TiRuAl2 (space group F-43m, cubic) | MGGAC | me* 0.47 m₀
GaSbO3 (space group R3m) | r2SCAN | me* 0.36 m₀
NaScCdH6 (space group P-6, hexagonal) | r2SCAN | me* 0.53 m₀
Sn3S4Se2 (space group Cm) | rVV10 (remark: doubtful) | me* 0.33 m₀
SrCa2O3 (space group P-3m1, trigonal) | r2SCAN+rVV10 | me* 0.54 m₀
LuMgPO (space group R-3m, rhombohedral) | PBEsol | me* 0.34 m₀
Ca3PbO5 (space group P-43m, cubic) | BEEF-vdW | me* 0.33 m₀
GaAlBN3 (space group Imm2, orthorhombic) | MN15-L | me* 0.39 m₀
Cs2BaMnBr6 (space group P-3m1) | PBEsol | me* 2.10 m₀
Ga2AlB2N5 (space group Cm) | MS-PBEl | me* 0.41 m₀
CuAu-ordered AgInSe2 (space group P-4m2, tetragonal) | rMGGAC | me* 0.13 m₀
GaBNP (space group P3m1, trigonal), biaxial ε∥ = -2.4%, (0001) plane | optB88-vdW | me* 0.25 m₀